| formula | symmetry | case | theory | remark | result |
|---|---|---|---|---|---|
| InGa$_{2}$SbN$_{4}$ | R3m, No. 160 | - | GGA-PBEsol | - | near-Fermi-level density of states (DOS, window half-width ≈ 0.2 eV) 0.405 states/eV per atom |
| Cd2ScPd2 | C2/m | - | HSE12 | - | near-Fermi-level density of states (DOS, window half-width ≈ 0.2 eV) 0.321 states/eV per atom |
| Zn$_{4}$Te$_{3}$O | P-43m, No. 215 | - | GGA-PBEsol | doubtful | near-Fermi-level density of states (DOS, window half-width ≈ 0.2 eV) 0.276 states/eV per atom |
| Pt7Ni | Fm-3m | +2% biaxial strain in the (001) plane | r²SCAN | - | near-Fermi-level density of states (DOS, window half-width ≈ 0.2 eV) 1.387 states/eV per atom; spin polarization ratio near the Fermi energy -31.61 %; max. atomic spin moment m$_{s}$ 1.140 μB; strain energy 9.299 meV/atom; average in-plane stress (tensile positive) 4.619 GPa |
| La$_{2}$Pd$_{2}$GeAs | P-6m2, No. 187 | - | r2SCAN+D3(BJ)-ATM+SOC | - | near-Fermi-level density of states (DOS, window half-width ≈ 0.2 eV) 0.534 states/eV per atom |
| YSc2Al6 | P6/mmm | - | r²SCAN | - | near-Fermi-level density of states (DOS, window half-width ≈ 0.2 eV) 0.371 states/eV per atom |
| ZrTiZn | I4mm, No. 107 | - | r2SCAN+SOC | - | near-Fermi-level density of states (DOS, window half-width ≈ 0.2 eV) 0.935 states/eV per atom; average Fermi velocity 2.952 10⁵ m/s |
| Mg$_{2}$Rh$_{3}$In | Cmmm, No. 65 | -2.25% strain along the [100] axis, no transverse cell relaxation | GGA-PBEsol | - | near-Fermi-level density of states (DOS, window half-width ≈ 0.2 eV) 0.395 states/eV per atom; strain energy 6.383 meV/atom; tension-positive uniaxial stress -6.202 GPa |
| ZrCu$_{2}$Zn | Fm-3m, No. 225 | - | HSE | - | near-Fermi-level density of states (DOS, window half-width ≈ 0.2 eV) 0.249 states/eV per atom; average Fermi velocity 6.708 10⁵ m/s |
| SrCaIr$_{4}$Ge$_{4}$ | Cmmm, No. 65 | - | PBEsol+SOC | - | near-Fermi-level density of states (DOS, window half-width ≈ 0.2 eV) 0.278 states/eV per atom |
| Ti$_{3}$Zr$_{3}$Au$_{2}$ | R32, No. 155 | - | MS-PBEl | - | near-Fermi-level density of states (DOS, window half-width ≈ 0.2 eV) 0.924 states/eV per atom |
| delta′-dititanium nitride | I4$_{1}$/amd, No. 141 | (100) plane strained biaxially by -3% | AM05 | - | near-Fermi-level density of states (DOS, window half-width ≈ 0.2 eV) 0.453 states/eV per atom; strain energy 29.41 meV/atom; average in-plane stress (tensile positive) -12.91 GPa |
| BaPdGe3 | I4mm | -3% uniaxial strain along [110] | r2SCAN+D3(BJ)-ATM | - | near-Fermi-level density of states (DOS, window half-width ≈ 0.2 eV) 0.365 states/eV per atom; strain energy 6.155 meV/atom; tension-positive uniaxial stress -3.058 GPa |
| CaCuMgSi$_{2}$ | I-4m2, No. 119 | - | MS-PBEl | - | near-Fermi-level density of states (DOS, window half-width ≈ 0.2 eV) 0.200 states/eV per atom |
| SnGe | Cm, No. 8 | - | GGA-PBEsol | - | near-Fermi-level density of states (DOS, window half-width ≈ 0.2 eV) 0.133 states/eV per atom |
| NbPt$_{2}$ | Immm, No. 71 | - | LAK | - | near-Fermi-level density of states (DOS, window half-width ≈ 0.2 eV) 0.517 states/eV per atom; average Fermi velocity 6.497 10⁵ m/s |